| formula | space group | case | method | remark | result |
|---|---|---|---|---|---|
| amorphous In-Ga-Zn-O (In:Ga:Zn = 3:1:2) | - | O atom (bonded to 4 In; 3.58 Å from the defect) at interstitial H (charge -1; as a hydroxyl; nearest metals Zn at 2.3 Å, Zn at 2.5 Å, In at 2.6 Å, In at 2.6 Å and In at 2.9 Å) | r2SCAN | not checked against measurements; a learned potential made the glass; it may ionize in a larger cell; metals trap two of the electrons, and in HSE06 such forms are almost never as stable as charge +1; without the cell's charged background, about 0.2 eV higher per unit of positive charge; with the core hole its sign may differ | initial-state chemical shift of the O 1s binding energy from its mean in the defect-free film -0.07 eV; initial-state O 1s core-level binding energy shift relative to the same atom in the defect-free structure 0.18 eV |
| 2H-WSe<sub>2</sub> | - | P<sub>W</sub> center | r²SCAN+rVV10 | - | Bader charge of the P atom in charge state 0 0.18 e; Bader charge of the P atom in charge state -1 0.17 e |
| monoclinic HfO<sub>2</sub> | - | P<sub>O</sub> center, charge 0, spin 1/2, on the O site with 3 Hf at a mean 2.08 Å, about C1 symmetry, nucleus: Hf with 6 O at 2.03 to 2.24 Å and 1 P at 2.75 Å, 2.75 Å from the atom with the most spin | HSE06 | this charge is never the stable one; the isotropic part lacks core polarization | isotropic hyperfine coupling constant of ¹⁷⁷Hf 23.3 MHz; axial hyperfine constant b of hafnium-177 with A∥ = a + 2b 3.00 MHz |
| O-on-As defect near the interface of Al<sub>2</sub>O<sub>3</sub> on an As-terminated In<sub>0.5</sub>Ga<sub>0.5</sub>As(001) substrate | - | top interface Al<sub>2</sub>O<sub>3</sub>/In<sub>0.5</sub>Ga<sub>0.5</sub>As(001) with As termination, no. 1, 4.4 Å on the In<sub>0.5</sub>Ga<sub>0.5</sub>As side | TASK | one site in one model; shallow levels aren't counted; includes a wider rearrangement of the stack | lowest-energy charge state with the Fermi level at the In<sub>0.5</sub>Ga<sub>0.5</sub>As valence band edge 1 e; stable charge q at the In<sub>0.5</sub>Ga<sub>0.5</sub>As conduction-band edge Fermi level position -1 e |
| gas-phase dissociation SiCpH⁺ → SiH + Cp⁺ | - | - | ωB97M-V//ωB97X-D3(BJ) | not checked against measurements | D(0 K) 4.03 eV |
| tetragonal TiAl<sub>3</sub> | I4/mmm, no. 139 | Cu<sub>Ti</sub> center | PBEsol on r²SCAN geometries | not checked against measurements | heat of solution of copper (references: bulk Cu and bulk Ti) 2.00 eV |
| amorphous InGaZnO4 | - | O atom (bonded to 1 In, 1 Ga and 2 Zn; 3.81 Å from the defect) at interstitial H (charge -1; as a hydroxyl; nearest metals Zn at 2.5 Å, Ga at 2.6 Å, Ga at 2.6 Å, Zn at 2.7 Å and In at 3.0 Å) | HSE06 on r²SCAN geometries | such values missed their lab check; a learned potential made the glass; it may ionize in a larger cell; metals trap two of the electrons, and in HSE06 such forms are almost never as stable as charge +1; includes a lasting rearrangement of the glass | C_Q (e²qQ/h) of ¹⁷O 2.79 MHz |
| the gas-phase dissociative ionization e⁻ + MgFCl → MgF + Cl⁺ + 2 e⁻ | - | - | ωB97M-V//ωB97X-D3(BJ) | not checked against measurements | minimum energy thermochemically required for the reaction at 0 K 17.78 eV |
| HCN adsorbed on the nitrogen-terminated (10-11) face of epsilon-phase TaN | - | - | optB88-vdW//rev-vdW-DF2 | the same calculation in rev-vdW-DF2 missed its lab check | surface binding energy of the adsorbate, E<sub>b</sub> (negative if bound) -3.25 eV; E<sub>f</sub> [CH<sub>4</sub>(g)/NH<sub>3</sub>(g)/H<sub>2</sub>(g) reference] -0.15 eV |
| diamond cubic Si | Fd-3m | interstitial N next to interstitial N, charge 0, C2h symmetry, local vibrational mode: the 4th highest of 8, shared by the defect's N and N | r2SCAN | - | kinetic energy distribution (KED) fraction for one of the two N atoms in the defect 0.36; E<sub>kin</sub>(atom)/E<sub>kin</sub>(mode) for the other of the two N atoms in the defect 0.36; fraction of the mode's kinetic energy on a Si atom 1.73 Å from the defect's N atom (larger fraction of 2 such atoms) 0.13; fraction of the mode's kinetic energy on a Si atom 1.73 Å from the defect's N atom (smaller fraction of 2 such atoms) 0.13; angle between ⟨100⟩ and the displacement of one of the two N atoms in the defect 24 ° |
| cleavage of the In–As bond by aqueous HF<sub>2</sub>⁻ in the In(OH)<sub>2</sub>(H<sub>2</sub>O)-AsH<sub>2</sub> cluster model of InAs | - | microsolvated by 3 extra waters, 1 mol/L etchant, metal binds the entering ligand first | ωB97M-V/SMD//B3LYP-D4 | this method missed its lab check; includes the metal's uptake of water; the metal may hold too few waters | electronic energy of the entrance-channel complex relative to the separated-reactant asymptote -97.7 kJ/mol; relative electronic energy of TS1 (In–F bond forming, separated reactants = 0) -84.1 kJ/mol; E<sub>el</sub>(INT1, bond intact, new non-water group on the metal) − E<sub>el</sub>(separated reactants) -93.0 kJ/mol; electronic energy of the hydrogen-transfer transition state (TS2) referenced to the infinitely separated reactants -9.7 kJ/mol; electronic energy of the second intermediate (bond intact, new non-water ligand on the metal) relative to separated reactants -50.1 kJ/mol; electronic energy of TS3 (In–F bond formation) relative to separated reactants -21.3 kJ/mol |
| perovskite-structured SrTiO<sub>3</sub> | - | (111) film clamped to the lattice of SrIrO3, space group Cc, pseudocubic axes a ≤ b ≤ c | r²SCAN+rVV10 | not checked against measurements; functionals disagree on how polar it is; the cell is polar, so this may be a frozen ferroelectric's response; omits the quantum motion that keeps real SrTiO3 non-polar | ionic polarisation (point-charge model, formal valences) 14.4 μC/cm² |
| the reaction HCO* → CH* + O* on N/Ti-terminated TiN(100) | - | - | RPBE//rev-vdW-DF2 | not checked against measurements | surface reaction energy ΔE, each adsorbate in its own cell -0.22 eV |
| Cu2O(100) with 5.6 bridging OH per nm² (a model of copper's native oxide) | - | tetrakis(dimethylamido)hafnium adsorbed on a full inhibitor layer of 3-hexyne (bound by hexyne + H* → C6H11*; 2.8 per nm²), less one molecule per cell,, 1.43 nm² cell | r²SCAN+rVV10 | - | interatomic distance of the closest molecule–surface hydrogen–hydrogen pair 1.91 angstrom; elevation of the precursor's Hf above the highest non-hydrogen atom of the undisturbed layer 1.1 angstrom; net charge of the adsorbed molecule by Bader charge analysis 0.01 e |
| free pair of neutral lithium and mercury atoms | - | zero of energy at infinitely separated atoms, lowest electronic state obtained | scalar-relativistic Hartree-Fock | not checked against measurements | interaction energy ΔE<sub>int</sub> at 0.4 Å 766.4 eV; interaction energy ΔE<sub>int</sub> at 0.45 Å 552.5 eV; interaction energy ΔE<sub>int</sub> at 0.5 Å 407.5 eV; interaction energy ΔE<sub>int</sub> at 0.6 Å 235.7 eV; interaction energy ΔE<sub>int</sub> at 0.7 Å 145.2 eV; interaction energy ΔE<sub>int</sub> at 0.8 Å 92.90 eV |
| SH on P's site in free-standing monolayer phosphorene | - | - | rev-vdW-DF2 | not checked against measurements | formation energy when neutral (from α-S, H2 gas and black P) 0.29 eV; formation energy when neutral (with P from the monolayer itself and the rest from the elements) 0.40 eV |
| rutile modification of TiO<sub>2</sub> | - | (101) film coherently strained to RhO<sub>2</sub>, space group P21/c | r²SCAN+rVV10 | not checked against measurements | strain energy E<sub>strain</sub> relative to the zero-stress cell 14.7 meV per formula unit; average in-plane stress (tensile positive) -5.2 GPa; in-plane misfit strain from the basal lattice constant (tensile positive) -2.44 %; in-plane epitaxial strain applied through c (positive for tension) 4.56 % |
| amorphous In-Ga-Zn-O (In:Ga:Zn = 1:4:1) | - | Ga atom (bonded to 5 O at 1.84 to 2.15 Å), quenched structure 2, no defects | LAK on r²SCAN geometries | such values missed their lab check; a learned potential made the glass | nuclear quadrupole coupling constant C_Q of ⁷¹Ga -20.0 MHz |
| clean Rh(111) surface | - | intact adsorbed Hf(NMe2)4, adsorption density 1.01 nm⁻² | r²SCAN on r²SCAN+rVV10 geometries | - | work function (WF) of the surface with the adsorbed species 3.33 eV |
| gaseous BaS | - | name: barium monosulfide | CCSD(T)//ωB97X-D3(BJ) | not checked against measurements | vertical ionization energy 6.60 eV; adiabatic ionisation potential (AIP) 6.36 eV; EA_v 0.77 eV; EA_adiab 0.87 eV; VDE of the anion 0.85 eV |
| tetragonal ordered Ge<sub>0.25</sub>Si<sub>0.75</sub> | P-4m2, no. 115 | Ag<sub>i</sub> center, ordered alloy | DD-RSH-CAM | a lower state may be missing; a less sure level; may be too deep; less sure for a partly filled d or f shell; this method missed its lab check | (+/0) CTL above the VBM 0.83 eV; (+/0) CTL below the CBM 0.06 eV |
| rutile TiO2 with 2 Al for Ti and 1 O vacancy in 8 formula units | - | lowest arrangement found, (110) film clamped to the lattice of MoO2, space group P1, the ideal rutile cell's axes a ≤ b | r²SCAN+rVV10 | not checked against measurements; undoped rutile TiO2 comes out much too soft; includes local shifts around the defects | average polar shift of Ti in the a direction 0.004 angstrom; average b-axis polar displacement of titanium atoms 0.007 angstrom; average Ti polar off-centering along c 0.022 angstrom |
| RuH<sub>2</sub>(PF<sub>3</sub>)/RuAl(100) (Al-terminated) | - | - | rev-vdW-DF2 | - | minimum bond length from adsorbed-species ruthenium to surface aluminum 2.44 angstrom; shortest bond from adsorbate Ru to surface Ru 3.02 angstrom; minimum bond length from adsorbed-species hydrogen to surface aluminum 1.78 angstrom; ruthenium–phosphorus bond length in the adsorbate 2.18 angstrom; fluorine–phosphorus bond length in the adsorbate 1.59 angstrom; ruthenium–hydrogen bond length in the adsorbate 1.73 angstrom |
| Al_ad on free-standing ML InSe | - | - | r²SCAN+rVV10 | a shallow level, mostly set by the cell's size; depends on the cell's size; the same atoms are lower as another defect; such values missed their lab check | (+/0) CTL above the VBM 1.71 eV; (+/0) CTL below the CBM 0.36 eV; (+1/0) transition level referenced to vacuum -4.56 eV |